{"formula": "reaction Ni(iPr-dad)2* → Ni(iPr-dad)* + iPr-dad* on Ni/Si-terminated NiSi(111) precovered with 3.9 I per nm²", "case": "1.54 nm² cell, iPr-dad: 1,4-diisopropyl-1,4-diazabutadiene", "xc": "r2SCAN+rVV10//rev-vdW-DF2", "remark": "the same calculation in rev-vdW-DF2 missed its lab check on clean surfaces' barriers; a lower path may have been missed", "activation barrier from the adsorbed reactant [eV]": 0.69}
{"formula": "the reaction SiBr2I* → SiBrI* + Br* on Si-terminated ZrSi2(021) (axes c < a < b)", "xc": "rev-vdW-DF2", "remark": "this method missed its lab check; the saddle is mainly another motion than the bond's breaking", "activation barrier from the adsorbed reactant [eV]": 0.33}
{"formula": "reaction tmm* → CH2C(CH)CH2* + H* on Al-terminated NiAl(100)", "case": "tmm: trimethylenemethane", "xc": "rev-vdW-DF2", "remark": "this method missed its lab check", "activation barrier from the adsorbed reactant [eV]": 1.51}
{"formula": "NbSi2(10-12) surface reaction SiBr2* → SiBr* + Br* (Si-terminated slab, 15.6 at./nm² of preadsorbed Si)", "case": "cell cross-section 1.53 nm^2", "xc": "optB88-vdW//rev-vdW-DF2", "remark": "the same calculation in rev-vdW-DF2 missed its lab check on clean surfaces' barriers; the surface itself rearranges; an adsorbed state may be short-lived; the layer has a lower arrangement that the search missed; the layer is metastable", "activation barrier from the adsorbed reactant [eV]": 0.06}
{"formula": "decomposition of SiH3CH3* to SiH2CH3* + H* on Co/Si-terminated CoSi(100) preloaded with 1.9 (Cp)/nm²", "case": "cell cross-section 1.56 nm^2", "xc": "optB88-vdW//rev-vdW-DF2", "remark": "the same calculation in rev-vdW-DF2 missed its lab check on clean surfaces' barriers; it may split as it lands", "activation barrier from the adsorbed reactant [eV]": 0.21}
{"formula": "SiCl3* → SiCl2* + Cl* on the Ni-terminated (100) surface of δ-Ni2Si (b < a < c setting) with 5.7 SiCl/nm² preadsorbed", "case": "cell cross-section 1.05 nm^2", "xc": "RPBE//rev-vdW-DF2", "remark": "the layer rearranges into a higher form than its reference, and a lower one may exist", "activation barrier from the adsorbed reactant [eV]": 0.13, "reverse activation barrier from the separately adsorbed products [eV]": 0.94, "energy of the transition state less that on the clean surface, both relative to the gas [eV]": 1.59}
{"formula": "the reaction HI* → H* + I* on Mo(110) precovered with 3.6 PF3 per nm²", "case": "1.12 nm² cell", "xc": "RPBE//rev-vdW-DF2", "remark": "the saddle is mainly another motion than the bond's breaking; the top lies below the separated reactants or products", "activation barrier from the adsorbed reactant [eV]": -0.06, "reverse activation barrier from the separately adsorbed products [eV]": 2.36}
{"formula": "dissociation of adsorbed Ti(CH3)2 into adsorbed Ti(CH2)(CH3) and H on Si/Ti-terminated C54 TiSi2(131) (a < b < c setting)", "xc": "r2SCAN+rVV10//rev-vdW-DF2", "remark": "the same calculation in rev-vdW-DF2 missed its lab check; the barrier may be too low, as DFT didn't follow the whole path", "activation barrier from the adsorbed reactant [eV]": 1.05}
{"formula": "decomposition of surface-bound HCOOH to surface-bound COOH and H on Ru(10-15) with 8.9 coadsorbed CO per nm²", "case": "cell cross-section 1.35 nm^2", "xc": "rev-vdW-DF2", "remark": "this method missed its lab check on clean surfaces' barriers; the layer rearranges into a higher form than its reference, and a lower one may exist; the barrier may be too high, as the path starts above the reactants' lowest state; the search may have missed a lower arrangement of the layer", "activation barrier from the adsorbed reactant [eV]": 0.57, "reverse activation barrier from the separately adsorbed products [eV]": 0.64}
{"formula": "reaction Sc(CH3)Cp2* → ScCp2* + CH3* on Al/Sc-terminated Al3Sc(111)", "xc": "RPBE//rev-vdW-DF2", "remark": "an adsorbate's ring lies on the surface, and has nearly left its metal", "activation barrier from the adsorbed reactant [eV]": 0.18}
{"formula": "the reaction tmm* → CH2C(CH)CH2* + H* on Hf/N-terminated HfN(100)", "case": "tmm: trimethylenemethane", "xc": "RPBE//rev-vdW-DF2", "activation barrier from the adsorbed reactant [eV]": 1.68}
{"formula": "surface Al(C2H5)3 splitting into Al(C2H5)2 and C2H5, all adsorbed, on Al/Rh-terminated RhAl(110) precovered with 5.9 Cl per nm²", "case": "cell cross-section 1.01 nm^2", "xc": "optB88-vdW//rev-vdW-DF2", "remark": "the same calculation in rev-vdW-DF2 missed its lab check on clean surfaces' barriers; the layer rearranges into a higher form than its reference, and a lower one may exist; it may split as it lands; the saddle has no imaginary mode on a rigid slab", "activation barrier from the adsorbed reactant [eV]": 0.31}